Simulation summary

crystal, symmetry, system, method, result
LuIrGe, No. 62, "relaxed using the r2SCAN functional, b the shortest axis and c the longest", LAK, "specific Sharvin conductance, (001) plane 0.198 ×10¹⁵ S/m²; specific Sharvin conductance, (100) plane 0.169 ×10¹⁵ S/m²; specific Sharvin conductance, (010) plane 0.228 ×10¹⁵ S/m²; specific Sharvin conductance, (110) plane 0.213 ×10¹⁵ S/m²; specific Sharvin conductance, (101) plane 0.196 ×10¹⁵ S/m²; specific Sharvin conductance, (011) plane 0.236 ×10¹⁵ S/m²"
B11 ZrAg, -, cell and coordinates from the r²SCAN meta-GGA, r2SCAN + SOC, "specific Sharvin conductance, (001) plane 0.467 ×10¹⁵ S/m²; specific Sharvin conductance, (100) plane 0.601 ×10¹⁵ S/m²; specific Sharvin conductance, (110) plane 0.575 ×10¹⁵ S/m²; specific Sharvin conductance, (101) plane 0.582 ×10¹⁵ S/m²; specific Sharvin conductance, (111) plane 0.575 ×10¹⁵ S/m²"